DFT results

At the PBE0-D3(BJ)//ωB97X-D3(BJ) level, the vapor-phase conversion of Rh(CH2CHCH2)3 and SiCl4 into Rh(CH2CHCH2)2Cl and SiCl3CH2CHCH2 by exchange of ligands (remark: not checked against measurements) shows a heat of reaction ΔH at 298 K of 24.5 kJ/mol.

According to r2SCAN+rVV10//rev-vdW-DF2, the reaction Rh(hfac)(CO)2(g) → RhF3(s) + 4 C(s) + CHF3(g) + 2 CO2(g) (hfac: hexafluoroacetylacetonate) (remark: this method missed its lab check, putting depositions too far uphill) has a ΔEel for the reaction of -2.92 eV, a ΔG at 200 °C with each gas at 1 bar of -3.97 eV, a ΔG at 300 °C with each gas at 1 bar of -4.17 eV and a ΔG at 400 °C with each gas at 1 bar of -4.37 eV.

At the LAK on r2SCAN geometries level, an O atom (bonded to 1 In and 3 Zn; 3.56 Å from the defect) at an O vacancy (charge +2; the missing O was bonded to 1 In and 2 Zn; nearest metals In at 2.4 Å, Zn at 2.4 Å, Zn at 2.7 Å, In at 3.6 Å and In at 3.7 Å) in indium zinc oxide (amorphous, 5 In per 1 Zn) (remark: such values missed their lab check; a learned potential made the glass) shows a ¹⁷O quadrupole coupling constant (C_Q) of -2.60 MHz.

According to transition-state theory on ωB97M-V//r2SCAN+rVV10, the etch step (*O)2SiF2 + HF(g) → (*O)SiF3 + *OH (HF breaking the Si-O back bond, with a neighbouring group of the surface as the proton's relay; once the site has reacted with 1 HF) on amorphous SiO2 (4.1 OH/nm²) (at a site where one Si atom starts bonded to F at 1.57, F at 1.57, O at 1.61, O at 1.61 Å, 1.45 nm² cell) (remark: r2SCAN+rVV10 missed its lab check on barriers; a higher saddle may lie on the way; one patch of a glass that a learned potential made; one site of one small amorphous model; the surface is metastable, as it has a lower form) has a log10 of the rate per empty site in s⁻¹ for gas-phase reactant at 1 Torr crossing the barrier at 250 °C of -9.1, a log10 of the rate per empty site in s⁻¹ for gas-phase reactant at 1 Torr crossing the barrier at 600 °C of -4.8, a log10 of the first-order rate constant in s⁻¹ for reaction of the adsorbed reactant at 25 °C of -19.0, a log10 of the first-order rate constant in s⁻¹ for reaction of the adsorbed reactant at 250 °C of -6.1 and a log10 of the first-order rate constant in s⁻¹ for reaction of the adsorbed reactant at 600 °C of 0.8.

At the PBEsol level, ZnO (P63mc) (wurtzite structure) shows a lattice parameter a of 3.231 Å and a c-axis length of 5.217 Å.

According to r2SCAN+rVV10, C2F4 adsorbate on a hydroxylated α-Al2O3(0001) surface with a bridging OH coverage of 15.3 per nm² (coverage 0.73 per nm², intact) (remark: not checked against measurements) has an adsorbate binding energy Eb (more negative = stronger binding) of -0.48 eV.

At the HSE06 level, a Si dangling bond back-bonded to three C atoms near the interface of SiO2 on the polar (0001) and (000-1) faces of 4H-SiC (0.8 Å into the 4H-SiC from interface 1, the Si face, (0001), of 4H-SiC against SiO2, total charge 0, reaction: Si• + HCl → Si-Cl + H) (remark: one path at one site in one model; the released atom ends up bonded, not free; an end point may not be fully relaxed; the reactants have a lower arrangement; not checked against measurements) shows an energy of the initial state with respect to the neutral dangling bond plus free HCl of 0.81 eV.

According to scalar-relativistic r2SCAN, a pair of neutral He and Sr atoms in vacuum (lowest electronic state found, positive if the Sr end is positive) has a dipole moment at R = 0.07 Å of 0.39 D, a dipole moment at R = 0.1 Å of 0.10 D, a dipole moment at R = 0.125 Å of 0.27 D, a dipole moment at R = 0.15 Å of 0.25 D, a dipole moment at R = 0.2 Å of 0.35 D and a dipole moment at R = 0.25 Å of 0.45 D.

At the transition-state theory on rev-vdW-DF2//r2SCAN+rVV10 level, tricarbonyl(2,3-dimethylbutadiene)ruthenium adsorbed on a full inhibitor layer of pyridine (bound by pyridine → C5H4N* + ½ H2; 4.5 per nm²), less one molecule per cell, on bare TiN(100) slab (1.78 nm² cell, gas at 10 Pa) (remark: not checked against measurements; its electronic state is in doubt; with estimated vibrations) shows a base-10 logarithm of the equilibrium fractional coverage of the intact adsorbate at 250 °C, without reactions of -11.5.

According to r2SCAN+rVV10, the reaction Ru(tmm)(CO)3 → Ru(tmm)(CO)2* + CO (Ru(tmm)(CO)3 = tricarbonyl(trimethylenemethane)ruthenium) at a full inhibitor layer of butylphosphonic acid (bound by BuPO3H2 + OH* → PC4H10O3* + H2O; 4.5 per nm²) on hydroxylated m-ZrO2(-111) with 4.5 bridging OH/nm² (1.33 nm² cell) (remark: not checked against measurements; a surface atom is drawn up, over an unknown barrier; from a constrained structure, not a true saddle; the reference layer relaxed to a lower form) has a ΔETS (vs. separated reactants) of 7.84 eV, an Ea from the adsorbed state of 8.45 eV and a ΔETS = ETS(with inhibitor) − ETS(without inhibitor), best site on each surface of 7.14 eV.

According to r2SCAN-D4//PBE0-D3(BJ), the gas-phase reaction Zr(MeCp)(OiPr)3 → Zr(MeCp)H(OiPr)2 + Me2CO (remark: not checked against measurements) has a heat of reaction at 298 K (ΔH, negative if exothermic) of 206.1 kJ/mol.

At the r2SCAN level, BaTiO3 (P4mm) (tetragonal perovskite structure, in tension along [100], other stresses relaxed) (remark: in r2SCAN the structure is unstable, or nearly so, even before it's strained) shows a strain perpendicular to both the pulling direction and [010] at 15% axial extension of -4.2 %, a strain perpendicular to both the pulling direction and [010] at 17.5% axial extension of -4.5 %, a strain perpendicular to both the pulling direction and [010] at 20% axial extension of -4.8 %, a strain perpendicular to both the pulling direction and [010] at 22.5% axial extension of -5.1 %, a strain perpendicular to both the pulling direction and [010] at 25% axial extension of -5.3 % and a strain perpendicular to both the pulling direction and [010] at 27.5% axial extension of -5.6 %.

According to PBE0-D3(BJ), the gas-phase reaction Bi(SMe)3 → Bi(SMe)2 + SMe has a reactant Bi-S distance to the leaving group of 2.520 Å, a total Mayer-Wiberg bond order to the leaving ligand of 0.91, a relaxed force constant of the breaking bond of 152 N/m, a QTAIM charge of the leaving ligand in the reactant of -0.37 e and a ΔE_elec for dissociation into unrelaxed fragments of 249 kJ/mol.

According to B2GP-PLYP-D3(BJ)//ωB97X-D3(BJ), the gas-phase dissociative electron attachment e⁻ + BMe2(OEt) → BMe2⁻ + OEt (remark: not checked against measurements; a structure keeps a stray imaginary mode) has a thermochemical threshold at 0 K of 5.84 eV.

According to scalar-relativistic r2SCAN, a pair of neutral Ne and Ca atoms in vacuum (lowest electronic state found, the interaction energy over the bare nuclei's repulsion) (remark: not checked against measurements) has a ratio of the interatomic potential to the unscreened nuclear Coulomb repulsion at 2.6 Å of 0.000189, a ratio of the interatomic potential to the unscreened nuclear Coulomb repulsion at 2.8 Å of 0.000150, a ratio of the interatomic potential to the unscreened nuclear Coulomb repulsion at 3 Å of 0.000117, a ratio of the interatomic potential to the unscreened nuclear Coulomb repulsion at 3.25 Å of 8.18e-05 and a ratio of the interatomic potential to the unscreened nuclear Coulomb repulsion at 3.5 Å of 5.23e-05.

According to ωB97M-V//ωB97X-D3(BJ), the gas-phase reaction SiHCl3 + HCOOH → SiCl3OCHO + H2 (remark: this method missed its lab check on activation energies) has a singlet TS enthalpy relative to isolated reactants (T = 298 K) of 97.3 kJ/mol.